According to BLYP, a two-dimensional structure of WSSe (remark: doubtful) has an ionization energy of 5.51 eV. According to RPBE+D3, the (010) ordered Mg0.5Zn0.5O surface (space group C2/m, monoclinic) (7.5 Å film) (remark: doubtful: it includes the strain energy of another functional's geometry) has a surface energy σ of 2.13 J/m^2. According to PBE+D3, SnO2 (space group I4/m, tetragonal) (remark: doubtful: it includes the strain energy of another functional's geometry) has a formation energy of -1.39 eV/atom. In the lab, SnO2 (tetragonal, P42/mnm) shows a formation enthalpy of -577.63 kJ/mol (298 K). According to rev-vdW-DF2, 1T-PtSe2 has a formation energy of -0.37 eV/atom. At the r2SCAN meta-GGA level, a Ge_In center in YScInN3 (space group C2/m, monoclinic) (16.7% Ge) shows a unit-cell edge length a of 11.14 Å, a cell parameter along the b axis of 3.348 Å, a unit-cell edge length c of 9.239 Å, a ⟨d⟩ from the doped site to its 6 NNs of 2.377 Å and a volume change per atom of 0.181 %. At the r2SCAN meta-GGA level, the (110) HfZr2N3 surface (space group I4/mmm, tetragonal) (6.8 Å film) shows a DOS near EF (about ±0.2 eV) of 0.326 states/eV per atom. According to PBEsol+SOC, the (11-20) ordered Ta0.5Nb0.5C surface (space group P-6m2, hexagonal) (3.7 Å film) has a DOS near EF (about ±0.2 eV) of 0.312 states/eV per atom. At the GGA-PBE level, Zn3CdS2Se2 (space group Fmm2) shows an E_mix (ref. Cd2SSe and Zn2SSe, both P-4m2) of 8.105 meV/atom and a hole effective mass mh* harmonically averaged over directions of 0.265 m₀. According to SCAN, Zn substituting for Al (next to 10 Al and 3 Co) in Co2Al5 (space group P63/mmc) (1 in 20) (remark: doubtful: the average over energy may be far from the value at the Fermi level itself, and can even change the other way) has a DOS near EF (about ±0.4 eV) of 0.340 states/eV per atom. According to BLYP+D3, the (100) surface of GaAl4P5 (space group I-4m2) (5.8 Å film) has an E_vac − E_CBM of 4.58 eV. According to GGA-PBEsol, the (10-10) Zr2AlN MAX phase surface (8.4 Å film) has a DOS near EF (about ±0.2 eV) of 0.706 states/eV per atom. According to GGA-PBEsol, the (010) ZrTa surface (space group Cmmm, orthorhombic) (14.3 Å film) has a vacuum work function of 4.08 eV. At the r2SCAN meta-GGA level, vacancy-ordered double perovskite Cs2SnCl6 shows a bulk elastic modulus of 12 GPa. At the WC level, FePt4Co3 (space group P-4m2, tetragonal) shows a DOS near EF (about ±0.4 eV) of 1.152 states/eV per atom, a spin polarization near the Fermi level of -42.73 % and a largest atomic spin magnetic moment of 2.872 μ_B. According to r2SCAN+D3(BJ), Al4PAs2Sb (space group P3m1) has a hole effective mass mh* harmonically averaged over directions of 0.289 m₀. According to DFT-LDA, a two-dimensional structure of ZrVSe2Te2 (space group Pm, monoclinic) (1 layer) (remark: doubtful) has a vacuum work function of 5.10 eV.